Sc2GaAl3N6 [#156], Vac_N× (site 6 of 6), 48-atom cell, chemical potentials of the pure elements by HSE06 (remark: doubtful: it includes the strain energy of another functional's geometry) → formation energy 4.42 eV
Ca3Pt7Al2 [#12], Vac_Ca× (20-fold site), 36-atom cell, chemical potentials of the pure elements by PBEsol → formation energy 2.71 eV
CaMg14Hf [#123], Vac_Mg× (site 5 of 5), 32-atom cell, chemical potentials of the pure elements by LAK (remark: doubtful: it includes the strain energy of another functional's geometry) → formation energy 1.12 eV
In2Ga2PSb3 [R-3m], neutral In interstitial, 32-atom cell, from the pure elements by r2SCAN+SOC (remark: doubtful: it includes the strain energy of another functional's geometry) → formation energy 0.67 eV
SbGaTe3 [#2], Vac_Te× (site 1 of 3), 30-atom cell, chemical potentials of the pure elements by vdW-DF3-opt2 (remark: doubtful: it includes the strain energy of another functional's geometry) → formation energy 1.32 eV
TiNbO4 [Pmma], neutral O vacancy (next to 3 Ti), 24-atom cell, from the pure elements by r2SCAN+D3(BJ)-ATM → formation energy 5.72 eV
HfZrRuRh [#216], Zr_Hf×, 32-atom cell, chemical potentials of the pure elements by r2SCAN+SOC (remark: doubtful: it includes the strain energy of another functional's geometry) → formation energy 0.21 eV
Co3Ni4Cu [#10], C_i×, 32-atom cell, chemical potentials of the pure elements by SevenNet-l3i5 (machine-learned potential) → formation energy 0.58 eV
Cd7ZnS7Te [#160], Vac_S× (site 6 of 7), 48-atom cell, chemical potentials of the pure elements by MACE-MPA-0 (machine-learned potential) → formation energy 2.61 eV
Ga5AlNP5 [#6], P_Ga× (site 1 of 5), 24-atom cell, chemical potentials of the pure elements by SevenNet-l3i5 (machine-learned potential) → formation energy 1.27 eV
Mo5Ag [#12], Vac_Mo× (site 2 of 3), Ag-rich environment, 36 atoms per supercell by PBEsol → formation energy 3.04 eV
Au2Cu3Zn3 [#47], Vac_Au×, 32-atom cell, chemical potentials of the pure elements by r2SCAN → formation energy 1.20 eV